Formula & Space group & Case & Method & Remark & Result \\
\hline
bixbyite In2O3 & Ia-3 & Mg on In's site next to Ti on In's site & HSE06 & the host may rearrange around Mg_In–Ti_In(+2); the host may rearrange around Mg_In(+1) & E$_{bind}$ (Fermi level at the host's own trapped hole's level, isolated defects minus complex) -0.04 eV \\
orthorhombic hafnium oxide (HfO$_{2}$) & Pca2$_{1}$ & (Y$_\text{Hf}$–Zr$_\text{Hf}$) defect complex & r2SCAN & - & E$_{bind}$ (Y$_\text{Hf}$ (q = 0) + Zr$_\text{Hf}$ (q = 0) -> (Y$_\text{Hf}$-Zr$_\text{Hf}$) (q = 0), isolated defects minus complex) 0.00 eV; E$_{bind}$ (Y$_\text{Hf}$ (q = -1) + Zr$_\text{Hf}$ (q = 0) -> (Y$_\text{Hf}$-Zr$_\text{Hf}$) (q = -1), isolated defects minus complex) 0.01 eV \\